With r2SCAN+SOC, we obtain for the (110) surface plane of Ag1 In1 Pt1 Sc1 (space group #216) (7.0 Å slab) (remark: doubtful: it includes the strain energy of another functional's geometry) a surface energy of 1.1 J/m2.

Calculations on the (001) surface plane of Si1 Ti1 Zr1 (space group #139) (14.7 Å slab) with r2SCAN yield a surface energy of 1.8 J/m2.

Calculations on the (100) surface plane of C5 Ta2 W1 Zr2 (space group #12) (13.8 Å slab) with PET-MAD-S 1.6 (machine-learned potential) yield a surface energy of 3.5 J/m2.

With PBEsol, we obtain for the (010) surface plane of Ag2 Ba1 Ge1 S4 (space group #23) (10.3 Å slab) a surface energy of 0.3 J/m2.

With SOGGA, we obtain for the (110) surface plane of Au1 Ca1 Ga1 In1 (space group #12) (8.2 Å slab) (remark: doubtful: it includes the strain energy of another functional's geometry) a surface energy of 1.1 J/m2.

With PBEsol, we obtain for the (110) surface of Y3Ru2Ni (space group P4/mmm) (9.5 Å film) a surface energy of 1.7 J/m2.

Calculations on the (100) surface plane of B2 Ta2 W1 (space group #127) (18.2 Å slab) with r2SCAN+SOC yield a surface energy of 3.9 J/m2.

Calculations on the (001) surface of BaCa2Sn (space group Cmcm) (9.0 Å film) with PBEsol yield a surface energy of 0.6 J/m2.

With MEAM (force field), we obtain for the (110) surface plane of Fe2 Mn1 Ni1 (space group #99) (3.4 Å slab) a surface energy of 2.0 J/m2.

With HISS, we obtain for the (100) surface plane of Ag1 Ga1 O4 Zn2 (space group #121) (12.0 Å slab) (remark: doubtful: it includes the strain energy of another functional's geometry) a surface energy of 1.3 J/m2.

With rev-vdW-DF2, we obtain for the (11-20) surface plane of cesium dibromoiodide (space group #166) (12.8 Å slab) (remark: doubtful: it includes the strain energy of another functional's geometry) a surface energy of 0.2 J/m2.

With HSE06, we obtain for the (110) surface plane of L21 VRu2Ga (8.4 Å slab) (remark: doubtful: it includes the strain energy of another functional's geometry) a surface energy of 2.9 J/m2.

Calculations on the (100) surface of TaNiSi (space group Pnma) (9.2 Å film) with MACE-MPA-0 (machine-learned potential) yield a surface energy of 3.0 J/m2.

With MACE-MPA-0 (machine-learned potential), we obtain for the (001) surface plane of Ni1 Pd2 (space group #139) (5.4 Å slab) a surface energy of 1.5 J/m2.

With PBEsol, we obtain for the (100) surface plane of Al1 Pd2 Sr1 (space group #59) (8.6 Å slab) a surface energy of 1.1 J/m2.

Calculations on the (11-20) surface plane of Br6 Mn1 Rb1 V1 (space group #149) (10.0 Å slab) with PET-OMat-S (machine-learned potential) yield a surface energy of 0.1 J/m2.

Calculations on the (001) surface plane of zirconium diphosphate (space group #58) (10.9 Å slab) with r2SCAN+rVV10 yield a surface energy of 1.3 J/m2.

With HSE06, we obtain for the (11-20) surface plane of As2 Mg1 O6 (space group #162) (7.2 Å slab) a surface energy of 1.4 J/m2.

With PET-OMat-S (machine-learned potential), we obtain for the (110) surface plane of Fe3 Pd2 Pt1 (space group #47) (6.5 Å slab) a surface energy of 1.7 J/m2.

Calculations on the (010) surface of Ca2PdCuAl4 (space group Amm2) (8.3 Å film) with HSE06 (remark: doubtful: it includes the strain energy of another functional's geometry) yield a surface energy of 1.2 J/m2.

Calculations on the (101) surface plane of Hf5 Te4 (space group #87) (10.5 Å slab) with HSE06 (remark: doubtful: it includes the strain energy of another functional's geometry) yield a surface energy of 1.2 J/m2.

With r2SCAN, we obtain for the (0001) surface plane of Fe2 Ga3 (space group #164) (4.9 Å slab) a surface energy of 1.7 J/m2.

Calculations on the (100) surface plane of Sb5 Sc1 Y4 (space group #87) (14.4 Å slab) with SevenNet-l3i5 (machine-learned potential) yield a surface energy of 0.8 J/m2.

Calculations on the (100) surface of SrRuRhP2 (space group I-4m2) (7.9 Å film) with r2SCAN yield a surface energy of 1.4 J/m2.